Calculated properties

| Crystal | Symmetry | Case | Functional | Remark | Result |
|---|---|---|---|---|---|
| As(NMe2)3 adsorbed on α-cristobalite SiO2(101) with 4.9 single silanols per nm² | - | non-dissociative adsorption, θ = 0.61 nm⁻² | r²SCAN+rVV10 | - | shortest hydrogen bond (O-H···N, from the surface's H to the acceptor) 1.57 Å; largest change in As-N bond length on adsorption 0.081 Å; largest change in C-N bond length on adsorption 0.020 Å |
| amorphous TiO2 | - | reaction Ti-O + H2O → Ti-OH + H-O of one molecule with one Ti-O bond, mean over 3 typical bonds | r²SCAN on r²SCAN+rVV10 geometries | the same calculation in r2SCAN+rVV10 missed its lab check on reaction energies; a learned potential made the glass; the search is unsure in glasses with a metal; at some sites the attacked bond doesn't fully break | reaction energy (from the free gas and the empty glass, negative if favourable) 0.76 eV |
| gas-phase dissociation GaCl2(OSiMe3) → GaCl(OSiMe3) + Cl | - | - | ωB97M-V//ωB97X-D3(BJ) | not checked against measurements | bond dissociation energy at 0 K 4.23 eV |
| unsupported monoclinic θ-Al2O3(010) film (C2/m, 5 cation layers) | - | indexing cell: 11.8 × 2.9 × 5.6 Å, adsorbates: none | r²SCAN+rVV10 | not checked against measurements; it may have no barrier to the lower form; only metastable | mean cation Bader charge in cation layer 1 (counted from the face with the higher vacuum level) 2.48 e; mean cation Bader charge in cation layer 2 (counted from the face with the higher vacuum level) 2.49 e; mean cation Bader charge in cation layer 3 (counted from the face with the higher vacuum level) 2.50 e; mean cation Bader charge in cation layer 4 (counted from the face with the higher vacuum level) 2.50 e; mean cation Bader charge in cation layer 5 (counted from the face with the higher vacuum level) 2.46 e |
| a-In–Ga–Zn–O with cation ratio In:Ga:Zn = 1:2:1 | - | O atom (bonded to 2 Ga; 3.09 Å from the defect) at an O vacancy (charge 0; the missing O was bonded to 3 Ga; nearest metals Ga at 1.6 Å, Ga at 1.6 Å, Ga at 2.4 Å, Ga at 3.2 Å and Zn at 3.4 Å) | r2SCAN | not checked against measurements; a learned potential made the glass; with the core hole its sign may differ | initial-state O 1s binding-energy shift (relative to its element's mean in the defect-free film) -0.77 eV; initial-state O 1s binding-energy shift (relative to the same atom without the defect) -0.23 eV |
| freestanding (011)-oriented antipolar Pbca HfO2 thin film with a thickness of 8 cation layers | - | indexing cell: 10.0 × 5.2 × 5.0 Å, adsorbates: none | PBEsol on r²SCAN+rVV10 geometries | not checked against measurements | surface energy (mean of both faces) 1.80 J/m2; energy relative to the bulk monoclinic (P21/c) phase 550.5 meV per cation; energy of the crystal that it was cut from relative to the bulk monoclinic (P21/c) phase 42.3 meV per cation; magnitude of the difference between its faces' vacuum levels 0.00 eV |
| In3Co | #136 | r2SCAN-relaxed structure | LAK + Boltzmann transport with a constant relaxation time | the same calculation in r2SCAN missed its lab check on Hall coefficients for a constant mean free path; the mean Hall coefficient's sign depends on the scattering that is assumed | ordinary weak-field Hall coefficient at 295 K (negative if electron-like) (field along a) 0.521 ×10⁻¹⁰ m³/C; ordinary weak-field Hall coefficient at 295 K (negative if electron-like) (field along c) -12.3 ×10⁻¹⁰ m³/C; ordinary weak-field Hall coefficient at 295 K (negative if electron-like) (averaged over directions) -3.77 ×10⁻¹⁰ m³/C |
| clean copper (111) surface | - | tricarbonyl(trimethylenemethane)ruthenium adsorbed on a full inhibitor layer of acetylacetone (enol) (bound by Hacac → C5H7O2* + ½ H2; 2.7 per nm²), less one molecule per cell,, 1.48 nm² supercell, gas pressure 10 Pa | transition-state theory on r²SCAN+rVV10 | not checked against measurements; the inhibitors move aside, over an unknown barrier; with estimated vibrations | log10 of the equilibrium fractional coverage by the intact molecule, ignoring reactions (250 °C) -2.6 |
| a-InGaZnO4 (low density, 5.24 g/cc) | - | Ga atom (bonded to 4 O; 3.96 Å from the defect) at interstitial H (charge -1; as H on metal; nearest metals In at 1.8 Å, In at 1.9 Å, Zn at 2.6 Å, Ga at 2.8 Å and In at 3.4 Å) | r2SCAN | such values missed their lab check; a learned potential made the glass; usually not the lowest form at this charge; includes a lasting rearrangement of the glass; the sign means little, as η is near 1 | quadrupole coupling C_Q of ⁷¹Ga -14.7 MHz; field-gradient asymmetry η 0.96 |
| α-gallium mononitride | - | Mn_Ga, charge -1, spin 5/2, about C3v symmetry, nucleus: Ga with 4 N at 1.95 Å, 5.18 Å from the atom with the most spin | HSE06 | the isotropic part lacks core polarization | principal ⁶⁹Ga hyperfine value (smallest in size) 1.60 MHz; principal ⁶⁹Ga hyperfine value (middle in size) 1.60 MHz; principal ⁶⁹Ga hyperfine value (largest in size) 2.31 MHz |
| aqueous Ti(OH)3-OTi(OH)3 + H2PO4⁻ reaction (Ti–O cleavage, TiO2 cluster model) | - | 3 further explicit waters, etchant at 1 mol/L, a second alternative to the lowest path found, a path on which the metal first binds the new group | PBE0-D3(BJ)/SMD//B3LYP-D4 | this method missed its lab check; the metal has fewer neighbors than in many solids, so may react far more easily than its film; the metal may hold too few waters; ωB97M-V's barriers on metals are below measured ones; forms with a further bridge, which can be much lower, were left out | Gibbs energy barrier at 25 °C (largest rise from the reactants or any minimum reached first) 55.2 kJ/mol |
| neutral Nb atom interacting with a neutral Bi atom in vacuum | - | pair energy minus the sum of the isolated-atom energies, lowest state found | scalar-relativistic CCSD(T) | not checked against measurements; lacks spin-orbit coupling, which matters here; less sure, as one determinant describes the pair poorly | interaction energy (1.5 Å apart) 41.47 eV |
| neutral Zr atom interacting with a neutral Sn atom in vacuum | - | lowest-lying state found, unrestricted orbitals | scalar-relativistic r²SCAN | - | net number of unpaired spins (0.8 Å apart) 2; net number of unpaired spins (0.9 Å apart) 2; net number of unpaired spins (1 Å apart) 2; net number of unpaired spins (1.1 Å apart) 2; net number of unpaired spins (1.2 Å apart) 2; net number of unpaired spins (1.3 Å apart) 2 |
| InMe3 adsorbed on fluorinated bixbyite Y2O3(111), with 3.1 bridging F per nm² | - | non-dissociative adsorption, θ = 0.52 nm⁻² | RPBE-D3//r²SCAN+rVV10 | not checked against measurements | adsorption energy (negative if bound) -1.30 eV |
| the gas-phase reaction AuMe3(NMe3) → AuMe3 + NMe3 | - | - | a collision-limit estimate on PBE0-D3(BJ) | not checked against measurements | log10 of an upper bound on the high-pressure rate constant in s⁻¹ (200 °C) 6.7; log10 of an upper bound on the high-pressure rate constant in s⁻¹ (300 °C) 8.7; log10 of an upper bound on the high-pressure rate constant in s⁻¹ (400 °C) 10.2 |
| interstitial H in amorphous In-Ga-Zn oxide (In:Ga:Zn = 1:1:4) | - | mean over samples, Fermi level at the conduction band minimum, against ½H2 | HSE06 | a learned potential made the glass; not checked against measurements | formation energy at the most stable site (charge +1) -0.99 eV; formation energy at the most stable site (charge -1, counting only the hydride at -1) 0.60 eV |
| bare TiC(100) versus amorphous SiO2 with 4.1 OH per nm² | - | initial uptake of HfCl4 after the inhibitor butanethiol (100 Pa; a layer with a one-molecule gap in each cell wherever it stays), precursor supplied at 10 Pa | transition-state theory on r²SCAN+rVV10 (no better than guessing on published processes) | this method missed its lab check on sticking probabilities; first steps on ideal surfaces, not a film's selectivity; one patch of a glass that a learned potential made; the slab has a lower form; this approach missed its lab check on selectivity | log10 of the uptake rate on TiC(100) over that on SiO2 (150 °C) 0.0; log10 of the uptake rate on TiC(100) over that on SiO2 (250 °C) 0.0; log10 of the uptake rate on TiC(100) over that on SiO2 (350 °C) 0.0 |
| w-AlN:In with In at 33.3% of cation sites | - | (0001) film with ε_xx = ε_yy = -1% in the film plane, one Al32In16N48 SQS supercell, all dipoles reversed together via the layered hexagonal structure | r2SCAN | the same calculation in r2SCAN+rVV10 missed its lab check; real films switch at far lower fields | intrinsic coercive field from the path's steepest slope (forward) 47.6 MV/cm; intrinsic coercive field from the path's steepest slope (backward) 48.0 MV/cm |
| a-InZnO (In:Zn = 2:1) | - | In atom (bonded to 4 O and 1 H; to 6 O without the defect; 2.12 Å from the defect) at an O vacancy holding one H (charge +1; as H on metal; the missing O was bonded to 3 In; nearest metals In at 1.8 Å, In at 2.1 Å, In at 3.5 Å, In at 3.6 Å and In at 3.6 Å) | LAK on r²SCAN geometries | such values missed their lab check, which had only other elements; a learned potential made the glass; includes a lasting rearrangement of the glass | quadrupole coupling C_Q of ¹¹⁵In -212 MHz |
| reaction CH3CO* + O* → CH2CO* + OH* on the Mo(110) surface | - | - | r²SCAN+rVV10//rev-vdW-DF2 | the same calculation in rev-vdW-DF2 missed its lab check | activation barrier from the separately adsorbed reactants 1.44 eV |
| excess K atom dissolved in OSG (SiCOH) with 1 methyl : 3 Si | - | net charge +1, Fermi energy at midgap, cell average over ground-state sites | DD-PBE0 on r²SCAN geometries | not checked against measurements; the glass is a bond-switching model | solution energy (against a free K atom) -3.21 eV |
| Si(100)-(2×1), with one Cl on each dimer atom | - | etch step (*Si)SiCl3 → *SiCl + SiCl2(g) (SiCl2 leaving; once the site has reacted with 2 Cl2; Ge in place of one of the site's Si neighbours), 1.18 nm² cell | HSE06-D3(BJ)//r²SCAN+rVV10 | r2SCAN+rVV10 missed its lab check on barriers; includes the strain of a crowded layer | activation barrier 0.91 eV; reverse barrier (from the adsorbed products) 0.24 eV; overall barrier (largest rise from any state to a later one, desorption included) 1.08 eV |
| HCOOH* → COOH* + H* on Ir(211) | - | - | harmonic transition-state theory on r²SCAN+rVV10//rev-vdW-DF2 | the same calculation in rev-vdW-DF2 missed its lab check on barriers; the saddle is mainly another motion than the bond's breaking | log10 of the forward rate constant in s⁻¹ (200 °C) 12.1; log10 of the forward rate constant in s⁻¹ (300 °C) 12.1; log10 of the forward rate constant in s⁻¹ (400 °C) 12.2; log10 of the backward rate constant in s⁻¹ (300 °C, per site at unit coverages) 1.6; log10 of the reaction probability per collision from the gas (300 °C) 0.0 |
| gaseous IrO2Br2 | - | name: dibromodioxoiridium | r²SCAN-D4//ωB97X-D3(BJ) | not checked against measurements | adiabatic ionization energy 9.33 eV; vertical electron affinity 2.80 eV; adiabatic electron affinity 3.89 eV; anion vertical detachment energy 4.50 eV |
| the fcc Rh(111) / 6 atomic planes of rock-salt TiN(001) / fcc Rh(111) junction | - | listed from the bottom up, matched at 16:11:16 surface cells, strained by up to 1.6%, each crystal's close-packed rows turned from the last one's by 4° then 4°, the two leads twinned | r2SCAN | this method missed its lab check; an idealized interface; it has moments that may be an artifact | work of adhesion (between the lower Rh and the TiN) 2.25 J/m²; work of adhesion (between the TiN and the upper Rh) 2.21 J/m² |
| a-In–Ga–Zn–O with cation ratio In:Ga:Zn = 5:1:6 | - | O atom (bonded to 3 In and 1 Zn; 3.89 Å from the defect) at an O vacancy holding two H (charge +2; as one H on metal and a hydroxyl; the missing O was bonded to 1 In and 3 Zn; nearest metals Zn at 1.8 Å, In at 2.0 Å, Zn at 2.4 Å, Zn at 2.4 Å and In at 3.6 Å) | LAK on r²SCAN geometries | such values missed their lab check; a learned potential made the glass; includes a lasting rearrangement of the glass | quadrupole coupling C_Q of ¹⁷O 2.51 MHz |
| CoCl2(10-14) | - | reaction Co(PEt3)* + 2 Cl* → Co vacancy + CoCl2(PEt3)(g) at a top Co atom (originally bonded to 5 Cl), 1.49 nm² cell | rev-vdW-DF2//r²SCAN+rVV10 | not checked against measurements; another spin state is close in energy; its electronic state is in doubt | desorption energy of the etch product 2.15 eV |
| bilayer of WSSe (Se-W-S from the bottom) on MoSSe (S-Mo-Se from the bottom) in AbA AbA stacking | - | site letters run upward, cations lowercase and anions uppercase, layers constrained to equal in-plane lattice constants | r²SCAN+rVV10 | not checked against measurements | energy relative to AbA BcB stacking 62.88 meV per unit cell; interlayer spacing between the facing atomic planes 3.880 Å; electrostatic potential step (vacuum above minus below) 39.7 mV |
| Rh2Si(100) | #62 | outer planes as cut: Rh/Rh/Si/Si at depths of 0.0/0.7/1.1/1.4 Å, axes: 5.5 × 3.9 × 7.4 Å | optB88-vdW//rev-vdW-DF2 | not checked against measurements | work function 4.76 eV |
| unsupported 6-cation-layer (001) slab cleaved from ferroelectric o-HfO2 (Pca21) | - | polar axis c, 1×2 cell, with 2 × (OH⁻ added on the positive face and H⁺ added on the negative face), doped with 1 La for Hf and 1 F for O per 52 Å² cell, dopants in the outermost cation layer at the polarization's positive face | r²SCAN on r²SCAN+rVV10 geometries | not checked against measurements | solution energy (taking up hexagonal La2O3 and HF and giving off monoclinic HfO2 and H2O) -2.436 eV per La |
| otherwise clean Ge(001)-2×1 under −1.5% in-plane strain | - | reaction Cl* + H* → HCl(g) (recombinative desorption) at the two atoms of one dimer (Ge-Cl and Ge-H), cell cross-section 2.48 nm² parallel to the surface | RPBE//r²SCAN+rVV10 | r2SCAN+rVV10 missed its lab check on barriers | activation barrier 1.42 eV; reverse barrier (from the adsorbed products) 0.12 eV; overall barrier (largest rise from any state to a later one, desorption included) 1.42 eV |
| a-In–Ga–Zn–O with cation ratio In:Ga:Zn = 4:1:1 | - | In atom (neighbours O at 2.04, 2.07, 2.10, 2.12 and 2.23 Å; nearest metal In at 3.19 Å; 2.45 Å from the defect) at an O vacancy (charge +1; the missing O was bonded to 3 In and 1 Zn; nearest metals In at 2.0 Å, In at 2.3 Å, Zn at 2.4 Å, In at 2.4 Å and Zn at 3.2 Å) | HSE06 on r²SCAN geometries | not checked against measurements; a learned potential made the glass; it may ionize in a larger cell; this method's Ga and In couplings were 30 to 70% too small in two measured radicals; the isotropic part lacks core polarization; this form is never the stable one in HSE06 | isotropic ¹¹⁵In hyperfine coupling 122 MHz; principal ¹¹⁵In hyperfine value (smallest in size) 120 MHz; principal ¹¹⁵In hyperfine value (middle in size) 120 MHz; principal ¹¹⁵In hyperfine value (largest in size) 127 MHz |